Calculated properties

amorphous InGaZnO4 quenched at 270 K/ps, Zn atom (bonded to 5 O; to 4 O without the defect; 3.61 Å from the defect) at an O vacancy (charge 0; the missing O was bonded to 2 In and 1 Ga; nearest metals Ga at 1.1 Å, In at 2.0 Å, In at 3.0 Å, Zn at 3.2 Å and In at 3.6 Å); LAK on r²SCAN geometries (remark: such values missed their lab check; a learned potential made the glass; includes a lasting rearrangement of the glass); ⁶⁷Zn C_Q: 12.2 MHz
amorphous InGaZnO_x (In/Ga/Zn molar ratio 1/1/2), Zn atom (bonded to 4 O; 3.84 Å from the defect) at interstitial H (charge +1; as a hydroxyl; nearest metals Ga at 2.5 Å, Zn at 2.6 Å, Zn at 2.6 Å, Ga at 2.7 Å and In at 2.7 Å); HSE06 on r²SCAN geometries (remark: such values missed their lab check; a learned potential made the glass); ⁶⁷Zn C_Q: -17.0 MHz
amorphous Ga-Zn-O with Ga:Zn = 1:5, Zn atom (bonded to 4 O; 3.93 Å from the defect) at interstitial H (charge -1; as a hydroxyl; nearest metals Zn at 2.5 Å, Zn at 2.5 Å, Zn at 2.6 Å, Zn at 2.6 Å and Zn at 3.1 Å); r2SCAN (remark: such values missed their lab check; a learned potential made the glass; metals trap two of the electrons, and in HSE06 such forms are almost never as stable as charge +1; includes a lasting rearrangement of the glass); ⁶⁷Zn C_Q: -18.2 MHz; EFG asymmetry parameter η: 0.34
amorphous InGaZnO_x (In/Ga/Zn molar ratio 1/1/4), Zn atom (bonded to 4 O; 3.75 Å from the defect) at an O vacancy (charge 0; the missing O was bonded to 4 Zn; nearest metals Zn at 1.7 Å, Zn at 1.9 Å, Zn at 1.9 Å, Zn at 3.0 Å and In at 3.4 Å); LAK on r²SCAN geometries (remark: such values missed their lab check; a learned potential made the glass); ⁶⁷Zn C_Q: 18.9 MHz